ordered Hf0.5Zr0.5O2 (P21), phosphorus incorporated on the oxygen sublattice (P_O), an ordered alloy, on the 2a site with 2 Zr + 1 Hf + 1 O neighbours at a mean 2.21 Å by G₀W₀@r²SCAN + r²SCAN relaxation energies (remark: an unsure finite-size correction; the host's gap may be too narrow; not converged with the cell's size; not checked against measurements) => (3+/5+) defect level above the top of the valence band 2.61 eV
N_O defect in a-In-Ga-Zn-O with a cation ratio of In:Ga:Zn = 2:3:1, at an O site originally bonded to Ga at 1.87 Å, Ga at 2.04 Å, In at 2.26 Å, In at 2.41 Å by HSE (remark: a learned potential made the glass; not checked against measurements, and a related check on crystals missed; one site in one model; may include the glass's own relaxation) => (−/+) defect level above the top of the valence band 1.42 eV
periclase (MgO), vacancy–vacancy defect pair (v_Mg–v_Mg), in its lowest form at each charge by HSEsol (remark: the pair may not be bound; not checked against measurements) => (3−/2−) defect level above the top of the valence band 2.00 eV, pressure coefficient of ε(-2/-3) − E_V 23 meV/GPa, pressure coefficient of the depth of the (-2/-3) charge transition level below the conduction band edge 41 meV/GPa
single-atom O adsorbate on free-standing puckered GeSe monolayer by rev-vdW-DF2 (remark: the same atoms are lower as another defect; an unsure charge correction; such values missed their lab check) => (2−/0) defect level above the top of the valence band 0.83 eV, (2−/0) defect level below the bottom of the conduction band 0.36 eV, ε(0/-2) − E_vac -3.88 eV
β-Si3N4 (P63/m), tin incorporated on the silicon sublattice (Sn_Si), in its lowest form at each charge by HSE (remark: not checked against measurements) => (2−/0) defect level above the top of the valence band 4.26 eV, pressure coefficient of ε(0/-2) − E_V -4 meV/GPa, pressure coefficient of the depth of the (0/-2) charge transition level below the conduction band edge 18 meV/GPa
hafnon (HfSiO4), bismuth incorporated on the hafnium sublattice (Bi_Hf) by DD-RSH-CAM (remark: spin-orbit coupling matters here, and is left out; a charge may not be stable; this method missed its lab check) => (0/+) defect level above the top of the valence band 2.90 eV, (0/+) defect level below the bottom of the conduction band 5.96 eV, (−/0) defect level above the top of the valence band 3.00 eV, (−/0) defect level below the bottom of the conduction band 5.87 eV
2H-AlN, germanium incorporated on the nitrogen sublattice (Ge_N), net spin 1 μB at charge +4 and 2 μB at charge +3 by HISS (remark: one charge is never the lowest (negative U); an unsure charge correction; this method missed its lab check) => (3+/4+) defect level above the top of the valence band 1.15 eV, (3+/4+) defect level below the bottom of the conduction band 5.47 eV
C-type Y2O3, platinum incorporated on the yttrium sublattice (Pt_Y), on the 24d site with 6 O neighbours at a mean 2.28 Å by HSE (remark: spin-orbit coupling matters here, and is left out; less sure for a partly filled d or f shell; a charge may not be stable; the carriers may be the host's own; the host's gap may be too narrow) => (2+/3+) defect level above the top of the valence band 0.09 eV, (2+/3+) defect level below the bottom of the conduction band 5.56 eV
InGaZnO4 (P2/m), tungsten–vacancy defect pair (W_In–v_In), with its cations ordered, in its lowest form at each charge by r²SCAN (remark: not checked against measurements) => (0/+) defect level above the top of the valence band 0.07 eV, pressure coefficient of ε(+1/0) − E_V -3 meV/GPa, pressure coefficient of the depth of the (+1/0) charge transition level below the conduction band edge 23 meV/GPa
CH3 on the nitrogen site in freestanding monolayer h-BN by r²SCAN+rVV10 + spin-orbit coupling (remark: the same atoms are lower as another defect; such values missed their lab check) => (0/2+) defect level above the top of the valence band -1.30 eV, ε(+2/0) − E_vac -7.34 eV, (2−/0) defect level above the top of the valence band 5.31 eV, ε(0/-2) − E_vac -0.73 eV
Al7BN8 (Cm), tungsten incorporated on the aluminum sublattice (W_Al), an ordered alloy, on the 4b site with 4 N neighbours at a mean 1.90 Å by r²SCAN with HSE06 band edges (remark: spin-orbit coupling matters here, and is left out; less sure for a partly filled d or f shell; the carriers may be the host's own; a charge may not be stable; the host's gap may be too narrow) => (2−/−) defect level above the top of the valence band 4.68 eV, (2−/−) defect level below the bottom of the conduction band 0.40 eV
monoclinic As2Se3 (P21/c), Sb on Se's site, on the 4e site with 2 As neighbours at a mean 2.45 Å by r²SCAN+rVV10 with HSE06 band edges (remark: a charge may not be stable; this method missed its lab check) => (+/3+) defect level above the top of the valence band 0.05 eV, (+/3+) defect level below the bottom of the conduction band 1.95 eV